HfTiTe4 [Imm2] was studied in GAM (remark: doubtful: it includes the strain energy of another functional's geometry), where its E_f equals -0.08 eV atom⁻¹.
Within PET-OMat-S (machine-learned potential), WRh2Ni [I4/mmm] is found to have an E_f of -0.21 eV atom⁻¹.